First-principles data

| Formula | Case | Theory | Remark | Result |
|---|---|---|---|---|
| W (110), bare | reaction AlMe3 → C3H8Al* + H* (by C-H scission; AlMe3 = trimethylaluminium), supercell area of 1.13 nm² | RPBE//r2SCAN+rVV10 | r2SCAN+rVV10 missed its lab check on barriers; a lower path may exist | activation barrier (from the adsorbed state) 0.50 eV; transition-state energy (relative to the separated reactants) -0.04 eV |
| otherwise Cl-terminated Ge(001)-(2×1) | reaction SiH2(g) → SiH2* (addition to dangling bonds; the Si atom bridges the two sites) at the two atoms of one dimer (bare Ge and bare Ge), surface supercell of 2.56 nm² | r2SCAN+rVV10 | this method missed its lab check on barriers; no saddle was found | activation barrier (from the start of the path) 0.00 eV |
| fluorinated (-111) facet of m-ZrO₂ carrying 18.0 F per square nanometre | ligand transfer F* + HI → I* + HF, which hands I to a top Zr atom (originally bonded to 5 F and 3 O), cell area 1.33 nm² | ωB97M-V//r2SCAN+rVV10 | r2SCAN+rVV10 missed its lab check on barriers; a lower path may exist; the starting site has a lower form; the surface is metastable, as it has a lower form | activation barrier (from the adsorbed state) 0.92 eV; transition-state energy (relative to the separated reactants) 0.52 eV; reverse barrier (from the adsorbed products) 0.30 eV; overall barrier (largest rise from any state to a later one, desorption included) 1.00 eV |
| Cu (111), bare | reaction tBuCOOH → O2CtBu* + H* (by O-H scission; tBuCOOH = pivalic acid), supercell area of 0.88 nm² | r2SCAN+rVV10 | this method missed its lab check on barriers | activation barrier (from the adsorbed state) 0.65 eV; transition-state energy (relative to the separated reactants) -0.18 eV |
| 4H-polytype SiC(000-1) otherwise covered by H | reaction C2H5* → H* + C2H4(g) (β-hydride elimination; the group's β H atom goes to the C atom that bore the alkyl) at two neighbouring top atoms (C-C2H5 and C-H), surface supercell of 0.98 nm² | rev-vdW-DF2//r2SCAN+rVV10 | not checked against measurements; a lower path may exist | activation barrier 3.87 eV; reverse barrier (from the adsorbed products) 3.17 eV |
| H/Si(110) surface, H-covered everywhere but the reaction site | reaction Si2H6(g) → SiH3* + SiH3* (dissociative adsorption) at two bonded surface atoms (bare Si and bare Si), surface supercell of 1.25 nm² | HSE06-D3(BJ)//r2SCAN+rVV10 | r2SCAN+rVV10 missed its lab check on barriers | activation barrier (from the adsorbed state) 0.39 eV; transition-state energy (relative to the separated reactants) -0.24 eV; reverse barrier 2.52 eV; overall barrier (largest rise from any state to a later one) 0.39 eV |
| amorphous Al₂O₃ with 7.2 OH/nm² | reaction O-[C4H12NSi]* + Mo(NtBu)2(NMe2)2 → O-Mo(NtBu)2(NMe2)* + [C4H12NSi]NMe2 (Mo(NtBu)2(NMe2)2 = bis(tert-butylimido)bis(dimethylamido)molybdenum) at a full inhibitor layer of bis(dimethylamino)dimethylsilane (bound by SiMe2(NMe2)2 + H* → SiC4H12N* + C2H7N; 1.8 per nm²), less one molecule per cell,, supercell area of 1.11 nm² | rev-vdW-DF2//r2SCAN+rVV10 | not checked against measurements; an unconfirmed saddle; crowded by its periodic images; one patch of a glass that a learned potential made; other bonds change too; the slab has a lower form | activation barrier (from the adsorbed state) 1.76 eV |
| bare Mo(110) | reaction Co(C5H5)(CO)* → Co(C5H5)* + CO* (further dissociation; following CoCp(CO)2 → Co(C5H5)(CO)* + CO*; the grafted Co is bonded to three Mo of the surface), 1.12 nm² cell | r2SCAN+rVV10 | not checked against measurements | activation barrier 0.30 eV; reverse barrier 0.05 eV |